| formula | case | theory | remark | result |
|---|---|---|---|---|
| Ti(NMe2)4 adsorbed on fluorinated rutile SnO2(110), with 4.7 terminal F and 4.7 bridging F per nm² | molecularly adsorbed at 0.78 per nm² | rev-vdW-DF2//r²SCAN+rVV10 | not checked against measurements; the gap nearly closes, so it's sensitive to the cell and method; depends on the slab's thickness; at best metastable, as a reacted form is lower in r2SCAN+rVV10 | adsorption energy (negative if bound) -2.32 eV |
| SiH(NMe2)3 adsorbed on aminated monoclinic HfO2(001), with 3.8 bridging NH2 and 3.8 bridging OH per nm² | molecularly adsorbed at 0.95 per nm² | ωB97M-V//r²SCAN+rVV10 | not checked against measurements; the surface is metastable, as it has a lower form | adsorption energy (negative if bound) -1.00 eV |
| adsorbed Cl atom on Si-terminated tetragonal WSi$_{2}$(112) in the presence of preadsorbed W (18.5 atoms nm⁻²) | A = 1.24 nm² | rev-vdW-DF2 | this method missed its lab check on clean surfaces; the layer is metastable | adsorption energy E$_{ads}$ (negative = bound) -5.10 eV; coverage-induced change in adsorption energy from the clean surface (positive if weaker) -1.28 eV |
| ZnEt2 adsorbed on AlN(0001), with OH on three in four of the top Al atoms and H2O on the rest | molecularly adsorbed at 1.00 per nm² | ωB97M-V//r²SCAN+rVV10 | not checked against measurements; the slab has an unscreened polarization field; the surface is metastable, as it has a lower form | adsorption energy (negative if bound) -0.72 eV |
| CH4 adsorbed on Ge(100)-(2×1), with one SH and one H on each dimer, and every SH on the same side of the row | coverage 0.78 per nm², intact | HSE06-D3//r²SCAN+rVV10 | not checked against measurements | adsorption energy (negative if bound) -0.17 eV |
| acetic acid adsorbed on hydroxylated monoclinic ZrO2(-111), with 2.3 terminal OH, 2.3 bridging OH and 2.3 H2O per nm² | molecularly adsorbed at 0.75 per nm² | rev-vdW-DF2//r²SCAN+rVV10 | not checked against measurements; at best metastable, as a reacted form is lower in r2SCAN+rVV10 | adsorption energy (negative if bound) -1.26 eV |
| H$_{2}$O on the (10$\bar{1}$5) face of ruthenium precovered by N,N′-dimethylacetamidinate at 2.4 per nm² | 1.69 nm² cell, Me-amd: N,N'-dimethylacetamidinate | RPBE//rev-vdW-DF2 | the same calculation in rev-vdW-DF2 missed its lab check on clean surfaces | adsorption energy E$_{ads}$ (negative = bound) 0.07 eV |
| acetylacetone (enol) adsorbed on fluorinated bixbyite Y2O3(111), with 9.3 F per nm² | coverage 0.52 per nm², intact | RPBE-D3//r²SCAN+rVV10 | not checked against measurements; one of several forms of this termination; at best metastable, as a reacted form is lower in r2SCAN+rVV10 | adsorption energy (negative if bound) -0.42 eV |
| H2O adsorbed on Ir(211) precovered with 1.8 CH2CHCH2 per nm² | 1.09 nm² cell | r²SCAN+rVV10//rev-vdW-DF2 | the same calculation in rev-vdW-DF2 missed its lab check on clean surfaces | adsorption energy E$_{ads}$ (negative = bound) -0.74 eV; coverage-induced change in adsorption energy from the clean surface (positive if weaker) 0.16 eV |
| adsorbed Ni(CH$_{2}$CHCH$_{2}$)$_{2}$ on Al-terminated Ni$_{2}$Al$_{3}$(10$\bar{1}$1) | - | RPBE//rev-vdW-DF2 | the same calculation in rev-vdW-DF2 missed its lab check; some starts fell apart, so it may be short-lived | adsorption energy E$_{ads}$ (negative = bound) -2.15 eV; E$_{form}$ (ref. Ni(s), CH$_{4}$(g), H$_{2}$(g)) 5.61 eV |
| Zn(C$_{2}$H$_{5}$)$_{2}$ on the (111) face of rhodium precovered by N,N′-dimethylacetamidinate at 2.5 per nm² | 1.57 nm² cell, Me-amd: N,N'-dimethylacetamidinate | r²SCAN+rVV10//rev-vdW-DF2 | the same calculation in rev-vdW-DF2 missed its lab check on clean surfaces; it may split as it lands; the slab's lower magnetic state isn't used | adsorption energy E$_{ads}$ (negative = bound) -1.32 eV |
| CoCp(CO)2 adsorbed on Si-terminated CoSi2(111) precovered with 3.4 (Cp) per nm² | A = 1.49 nm² | optB88-vdW//rev-vdW-DF2 | the same calculation in rev-vdW-DF2 missed its lab check on clean surfaces; the search may have missed a lower arrangement of the layer | adsorption energy E$_{ads}$ (negative = bound) -0.84 eV |
| XeF2 adsorbed on α-cristobalite SiO2(101) with 4.9 F per nm² | coverage 0.61 per nm², intact | HSE06-D3//r²SCAN+rVV10 | not checked against measurements | adsorption energy (negative if bound) -0.34 eV |
| SiCl$_{4}$ adsorbate on delta-Ni$_{2}$Si(100) indexed with b < a < c, Ni termination, precovered with CH$_{2}$CHCH$_{2}$ at 2.9 nm⁻² | A = 1.05 nm² | r²SCAN+rVV10//rev-vdW-DF2 | the same calculation in rev-vdW-DF2 missed its lab check on clean surfaces | adsorption energy E$_{ads}$ (negative = bound) -0.51 eV |
| ZrCl4 adsorbed on bare tetragonal W2N(001), of the β-Mo2N type | coverage 0.68 per nm², intact | rev-vdW-DF2 | the same calculation in r2SCAN+rVV10 missed its lab check; the surface is metastable, as it has a lower form | adsorption energy (negative if bound) -4.44 eV |
| WF6 adsorbed on GaN(10-10), with one NH2 on each top Ga and one H on each top N | coverage 1.01 per nm², intact | HSE06-D3//r²SCAN+rVV10 | not checked against measurements; a bond of the surface opens | adsorption energy (negative if bound) -1.61 eV |
| InMe3 adsorbed on bare TiC(100) | coverage 0.82 per nm², intact | r²SCAN+rVV10 | this method missed its lab check; at best metastable, as a reacted form is lower in r2SCAN+rVV10 | adsorption energy (negative if bound) -1.46 eV |
| GeH$_{4}$ on Si(111) terminated by one Cl atom per surface Si atom | molecularly adsorbed at 0.87 per nm² | r²SCAN+rVV10 | not checked against measurements | adsorption energy (negative if bound) -0.14 eV |
| Pt(MeCp)Me3 adsorbed on a free monolayer of WS2 | molecularly adsorbed at 0.72 per nm² | RPBE-D3//r²SCAN+rVV10 | not checked against measurements | adsorption energy (negative if bound) -0.69 eV |
| hexafluoroacetylacetone (enol) adsorbed on fluorinated rutile TiO2(110), with 5.2 terminal F and 5.2 bridging F per nm² | molecularly adsorbed at 0.87 per nm² | ωB97M-V//r²SCAN+rVV10 | not checked against measurements; depends on the slab's thickness; the surface is metastable, as it has a lower form | adsorption energy (negative if bound) -0.58 eV |
| Al(N(CH3)2)3 adsorbed on Al/Sc-terminated Al3Sc(111) precovered with 2.0 acac per nm² | 2.03 nm² cell, acac: acetylacetonate | r²SCAN+rVV10//rev-vdW-DF2 | the same calculation in rev-vdW-DF2 missed its lab check on clean surfaces; the layer rearranges into a higher form than its reference, and a lower one may exist | adsorption energy E$_{ads}$ (negative = bound) -1.61 eV; coverage-induced change in adsorption energy from the clean surface (positive if weaker) 0.52 eV |
| cyclo[C(CH$_{2}$)CHCHCHCH] on Si-terminated ZrSi$_{2}$(021) (c < a < b) | - | RPBE//rev-vdW-DF2 | the same calculation in rev-vdW-DF2 missed its lab check | adsorption energy E$_{ads}$ (negative = bound) -1.07 eV; formation energy w.r.t. CH$_{4}$(g) + H$_{2}$(g) 7.37 eV |
| CH2CCH2 adsorbed on Hf/N-terminated HfN(100) | - | rev-vdW-DF2 | this method missed its lab check | adsorption energy E$_{ads}$ (negative = bound) -1.99 eV; formation energy w.r.t. CH$_{4}$(g) + H$_{2}$(g) 2.72 eV |
| Al(C2H5)2(hfac) adsorbed on Al/Cu-terminated η2-CuAl(001) (axes b < c < a) | hfac: hexafluoroacetylacetonate | r²SCAN+rVV10//rev-vdW-DF2 | the same calculation in rev-vdW-DF2 missed its lab check | adsorption energy E$_{ads}$ (negative = bound) -3.13 eV; reaction energy of formation from solid aluminum and the gases CH$_{4}$, H$_{2}$O, HF and H$_{2}$ 8.60 eV |
| NbBr$_{5}$ adsorbed on Si-terminated NbSi$_{2}$(10$\bar{1}$2) precovered with 6.5 Br per nm² | A = 1.53 nm² | rev-vdW-DF2 | this method missed its lab check on clean surfaces; the surface itself rearranges | adsorption energy E$_{ads}$ (negative = bound) -0.55 eV |
| ring-closed CH(SiI$_{3}$)CHCHCHCH adsorbed on the silicon-terminated (110) face of Mo$_{5}$Si$_{3}$ | - | r²SCAN+rVV10//rev-vdW-DF2 | the same calculation in rev-vdW-DF2 missed its lab check; some starts fell apart, so it may be short-lived | adsorption energy E$_{ads}$ (negative = bound) -2.02 eV; formation energy referenced to gas-phase HI, SiH$_{4}$, CH$_{4}$ and H$_{2}$ 2.47 eV |
| BH$_{3}$ adsorbed on Mo(321) already carrying 16.2 B adatoms per square nanometre | A = 1.11 nm² | rev-vdW-DF2 | this method missed its lab check on clean surfaces; the search may have missed a lower arrangement of the layer | adsorption energy E$_{ads}$ (negative = bound) -2.74 eV; coverage-induced change in adsorption energy from the clean surface (positive if weaker) 0.14 eV |
| atomic N adsorbed on fluorinated α-Al2O3(0001), with 5.1 terminal F and 5.1 bridging F per nm² | θ = 0.73 nm⁻² | r²SCAN+rVV10 | not checked against measurements; a bond of the surface opens | adsorption energy (negative if bound) -0.15 eV; adsorption energy with respect to 1/2 N$_{2}$(g) 4.64 eV |
| AlI$_{3}$ on Al/Ir-terminated IrAl(110) in the presence of preadsorbed iodine (4.9 × 10¹⁴ atoms/cm²) | A = 1.02 nm² | RPBE//rev-vdW-DF2 | the same calculation in rev-vdW-DF2 missed its lab check on clean surfaces | adsorption energy E$_{ads}$ (negative = bound) 1.06 eV |
| MoOBr adsorbed on Si-terminated Mo3Si(110) precovered with 17.7 Si per nm² | 1.35 nm² cell | RPBE//rev-vdW-DF2 | the same calculation in rev-vdW-DF2 missed its lab check on clean surfaces; the surface itself rearranges; the search may have missed a lower arrangement of the layer | adsorption energy E$_{ads}$ (negative = bound) -4.14 eV; coverage-induced change in adsorption energy from the clean surface (positive if weaker) -0.17 eV |
| octafluorocyclobutane adsorbed on hydroxylated bixbyite In2O3(111), with 3.4 bridging OH per nm² | coverage 0.56 per nm², intact | r²SCAN+rVV10 | not checked against measurements | adsorption energy (negative if bound) -0.55 eV |
| trisilylamine adsorbed on bare wurtzite ZnO(10-10) | molecularly adsorbed at 0.75 per nm² | RPBE-D3//r²SCAN+rVV10 | not checked against measurements; at best metastable, as a reacted form is lower in r2SCAN+rVV10 | adsorption energy (negative if bound) -1.34 eV |